Simulation summary

formula; symmetry; system; method; remark; result
amorphous MoO3 with 4.1 OH per nm² (a model of molybdenum's native oxide); -; reaction SiMe2(NMe2)2 → SiMe2(NMe2)* + NMe2* (SiMe2(NMe2)2 = bis(dimethylamino)dimethylsilane), 1.46 nm² cell; HSE06-D3(BJ)//r2SCAN+rVV10; "r2SCAN+rVV10 missed its lab check on barriers; a structure isn't fully relaxed; an electron probably moves on adsorption; one patch of a glass that a learned potential made; the adsorbed molecule is an ion"; activation energy E_a referenced to the adsorbed state 1.19 eV
isolated Al atom on defective free-standing ML 1H-MoTe2 (one V_Te, upper Te sublayer); -; -; HSE06+rVV10 on r2SCAN+rVV10 geometries; the same calculation in r2SCAN+rVV10 missed its lab check; "binding energy at the most stable site, relative to the free atom (positive = bound) 4.44 eV; relative energy of the permeation transition state (reference: isolated atom) -0.93 eV; energy at the most stable site relative to an adatom on the pristine sheet -2.69 eV; relative energy of the pass-through transition state (zero: adatom on pristine sheet) 0.82 eV"
InGaZnO4 (amorphous); -; "Ga atom (bonded to 4 O; to 5 O without the defect; 2.39 Å from the defect) at an O vacancy (charge +2; the missing O was bonded to 2 Ga and 1 Zn; nearest metals Ga at 2.3 Å, Zn at 2.4 Å, Ga at 2.4 Å, Ga at 3.1 Å and In at 3.5 Å)"; HSE06 on r2SCAN geometries; "such values missed their lab check; a learned potential made the glass; the sign means little, as η is near 1"; ⁷¹Ga quadrupolar coupling constant C_Q -8.1 MHz
gaseous MoOCl(OH); -; name: chloro(hydroxo)oxomolybdenum; binary-encounter-Bethe (BEB) theory on Hartree-Fock orbitals with an ωB97M-V threshold; "not checked against measurements; Hartree-Fock's electronic state may differ from DFT's"; "Maxwellian-averaged ionization rate coefficient at an electron temperature of 2 eV 1.7e-16 m³/s; Maxwellian-averaged ionization rate coefficient at an electron temperature of 3 eV 1.5e-15 m³/s; Maxwellian-averaged ionization rate coefficient at an electron temperature of 5 eV 1.1e-14 m³/s; Maxwellian-averaged ionization rate coefficient at an electron temperature of 10 eV 6.2e-14 m³/s"
gas-phase dissociative ionization e⁻ + Ti(iPr)(OMe)3 → Ti(iPr)(OMe)2 + OCH3⁺ (rearranged) + 2 e⁻; -; -; ωB97M-V//ωB97X-D3(BJ); not checked against measurements; thermodynamic threshold energy at 0 K 11.47 eV
H at the Σ9 (221)[1-10] symmetric tilt grain boundary in fcc Rh; -; interstitial, 2.31 solute atoms per nm²; PBEsol + Landauer transport; "the same calculation in r2SCAN missed its lab check on pure metals' clean boundaries; may not be converged"; "solute-induced increase in specific grain boundary resistance 0.004 fΩ m²; specific resistance 0.411 fΩ m²; 1 − T̄ (T̄ = mean electron transmission probability) 48.0 %; Landauer conductance per unit cross-sectional area 1.167 ×10¹⁵ S/m²"
clean Mo(110) vs. a-Si3N4 bearing 4.3 NH2/nm² and 4.3 NH/nm²; -; "initial uptake of MoCl5 after the inhibitor trichloro(propyl)silane (100 Pa; a layer with a one-molecule gap in each cell wherever it stays), partial pressure of the precursor: 10 Pa"; transition-state theory on optB88-vdW//r2SCAN+rVV10 (no better than guessing on published processes); "r2SCAN+rVV10 missed its lab check on sticking probabilities; first steps on ideal surfaces, not a film's selectivity; one patch of a glass that a learned potential made; the slab has a lower form; this approach missed its lab check on selectivity; uptake on Mo(110) may be too high; uptake on Si3N4 is rough"; "log10 of the Mo(110)/Si3N4 uptake rate ratio at 250 °C 10.2; log10 of the Mo(110)/Si3N4 uptake rate ratio at 400 °C 9.2"
CH3CH2CH2CH2(ads) → CH3CH2CH2CH(ads) + H(ads) on hexagonal MoSi2(10-11) (Si termination); -; -; rev-vdW-DF2; -; "C-H separation at the saddle point for the dissociating bond 1.66 Å; imaginary frequency of the transition state (magnitude, rigid slab) 898 cm^-1; net QTAIM charge on the adsorbate in the transition state -0.99 e; ZPE correction to the forward barrier -0.16 eV"
α-quartz SiO2; P3221, #154; C on the O site paired with a H interstitial defect (C_O–H_i), spin magnetic moments of 1 and 0 μB in charge states 0 and -1, respectively; HISS; such values missed their lab check; "emission FWHM at 0 K for electron capture in charge state 0 0.68 eV; photoluminescence linewidth at 0 K for recombination of a valence-band hole with the defect in charge state -1 0.70 eV"
the gas-phase dissociation AsHF⁺ → AsH + F⁺; -; -; ωB97M-V//ωB97X-D3(BJ); not checked against measurements; dissociation energy D_0 12.49 eV
the aqueous cleavage of the Si-N bond of Si(NH2)3-NHSiH3 (a cluster model of silicon nitride) by HF2⁻ with NH4⁺; -; 3 further explicit waters, etchant at 1 mol/L, its parts already together, associative path; ωB97M-V/SMD//B3LYP-D4; "this method missed its lab check; probably overstates the barrier, as another protonated group would leave first; ωB97M-V's Si-N barriers are far below those from measured etch rates"; "gas-phase electronic contribution to the activation free energy at 25 °C 56.5 kJ mol⁻¹; continuum solvation contribution to ΔG‡ at 25 °C -2.4 kJ mol⁻¹; ΔZPE term of the free-energy barrier ΔG‡ at 25 °C -12.6 kJ mol⁻¹; ΔH_therm contribution to ΔG‡(25 °C) -1.2 kJ mol⁻¹; entropic contribution (−TΔS‡) to the Gibbs free energy of activation at 25 °C 2.4 kJ mol⁻¹"
amorphous In-Ga-Zn-O (In:Ga:Zn = 2:1:3); -; "Zn atom (bonded to 4 O; 3.08 Å from the defect) at an O vacancy (charge +2; the missing O was bonded to 1 In, 1 Ga and 2 Zn; nearest metals Zn at 1.8 Å, In at 2.1 Å, Zn at 2.5 Å, Ga at 2.7 Å and Zn at 3.1 Å)"; HSE06 on r2SCAN geometries; "such values missed their lab check; a learned potential made the glass; includes a lasting rearrangement of the glass"; ⁶⁷Zn quadrupole coupling C_Q (eQV_zz/h) 21.0 MHz
decomposition of surface-bound CHCHO to surface-bound C2H2 and oxygen adatom on Ru(10-15); -; -; optB88-vdW//rev-vdW-DF2; the same calculation in rev-vdW-DF2 missed its lab check; barrier height from the adsorbed reactant to the transition state 0.62 eV
InGaZnO4 (space group R3m) doped with 1.4×10²¹ cm⁻³ Ce on 11.1% of the Ga sites; -; Ga/Zn layer-ordered crystal, periodic neutral dopants, pristine r2SCAN cell, no SOC; TASK on r2SCAN geometries; "not checked against measurements; dopant states pin the Fermi level, so the carrier count is an estimate"; "mean energy of the second-lowest majority-spin Ce f level in the conduction band (above the valence band edge) 3.94 eV; bottom of the second-lowest majority-spin Ce f level in the conduction band (above the valence band edge) 3.39 eV; top of the second-lowest majority-spin Ce f level in the conduction band (above the valence band edge) 4.27 eV; filling of the second-lowest majority-spin Ce f level in the conduction band 0.0 %; share on Ce of the second-lowest majority-spin Ce f level in the conduction band 93 %"
amorphous In-Ga-Zn-O (In:Ga:Zn = 3:1:1); -; O atom (bonded to 2 In and 2 Ga at 2.01 to 2.19 Å), undefected host, quenched structure no. 1; LAK on r2SCAN geometries; "such values missed their lab check; a learned potential made the glass"; NQCC C_Q for ¹⁷O -0.72 MHz
anatase TiO2 with 1 Zr for Ti in 8 formula units; -; stress-free, space group P-42m, the ideal anatase cell's axes a ≤ b; PBEsol; the same calculation in r2SCAN+rVV10 missed its lab check; "polar soft-mode frequency ω_SM along a 88 cm^-1; b-axis soft-mode frequency 88 cm^-1; soft-mode frequency (E ∥ c) 295 cm^-1; soft-mode fraction of the ionic dielectric tensor component ε_ion,aa 0.36; soft-mode fraction of the ionic dielectric constant along b 0.36; soft-mode fraction of the ionic dielectric tensor component ε_ion,cc 0.46"
H-Si(100) surface (2×1, 1 H on each dimer atom); -; "etch step (*Si)2(*SiH)SiF + HF(g) → (*Si)(*SiH)SiF2 + *SiH (HF breaking the Si-Si back bond; doped with As; As in place of a subsurface Si, two bonds from the site), 1.18 nm² surface cell"; rev-vdW-DF2//r2SCAN+rVV10; "r2SCAN+rVV10 missed its lab check on barriers; a lower path may exist; a state is metallic, and so sensitive to the k-mesh; for very heavy doping, and the dopant's effect is uncertain by about 0.1 eV"; "forward barrier from the adsorbed state 1.53 eV; saddle-point energy relative to the separated-reactant asymptote 1.18 eV; reverse activation barrier 1.81 eV"
isolated neutral Cr–Te diatomic system; -; lowest-energy electronic state found; scalar-relativistic r2SCAN; -; "E_HOMO at R = 0.7 Å -4.37 eV; E_HOMO at R = 0.8 Å -4.60 eV; E_HOMO at R = 0.9 Å -5.81 eV; E_HOMO at R = 1 Å -5.12 eV; E_HOMO at R = 1.1 Å -5.27 eV; E_HOMO at R = 1.2 Å -4.26 eV"
fluorinated monoclinic ZrO2(-111), with 18.0 F per nm²; -; etch step HBr(g) → Br (on 1 Zr) + H (on 1 O) (HBr splitting its H-Br bond, starting over Zr and O), 1.33 nm² cell; HSE06-D3(BJ)//r2SCAN+rVV10; "not checked against measurements; a lower path may exist; a surface atom is also pulled from its site; the surface is metastable, as it has a lower form"; "forward barrier from the adsorbed state 1.58 eV; saddle-point energy relative to the separated-reactant asymptote 1.18 eV; reverse activation barrier 0.38 eV; overall energy barrier (largest rise from any state to a later one) 1.58 eV"
SeEt2 adsorbed on bare Cu(111); -; adsorbed as the whole molecule, 1.14 per square nanometre; rev-vdW-DF2; the same calculation in r2SCAN+rVV10 missed its lab check; adsorption energy, negative when adsorption is favourable -1.06 eV
gaseous V2F10, the dimer of VF5; -; from the crystal with space group Pnma, 8 formula units per primitive cell; rev-vdW-DF2; -; dipole moment 0.00 D
amorphous In-Ga-Zn-O (In:Ga:Zn = 2:3:1); -; "O atom (bonded to 1 In, 1 Ga and 1 Zn; 3.51 Å from the defect) at an O vacancy (charge +2; the missing O was bonded to 2 In, 1 Ga and 1 Zn; nearest metals Ga at 1.7 Å, Zn at 2.1 Å, In at 2.4 Å, In at 2.5 Å and In at 3.5 Å)"; r²SCAN; "not checked against measurements; a learned potential made the glass; includes a lasting rearrangement of the glass; without the cell's charged background, about 0.2 eV higher per unit of positive charge; with the core hole its sign may differ"; "initial-state chemical shift of the O 1s binding energy from its mean in the defect-free film -0.03 eV; initial-state chemical shift of the O 1s XPS binding energy from the same atom's defect-free value -0.20 eV"
HfSiO4; I41/amd; vacancy of O next to interstitial H, charge -3, C1 symmetry, local vibrational mode: the 2nd highest of 2; PBEsol at r2SCAN's lattice; -; harmonic wavenumber ν̃ 1249 cm^-1
hydroxylated monoclinic HfO2(-111) surface (2.3 terminal OH/nm², 2.3 bridging OH/nm²); -; "C atom (bonded to 3 H and Ga; C-Ga 1.99 Å; one of 2 alike) of intact adsorbed GaMe3, adsorbed at a surface density of 0.76 × 10¹⁴ per cm²"; r2SCAN+rVV10; -; "smallest bond length d(C–H) 1.09 Å; largest bonded C–H distance 1.10 Å; vertical offset Δz from the highest non-H atom of the pre-adsorption surface 1.0 Å"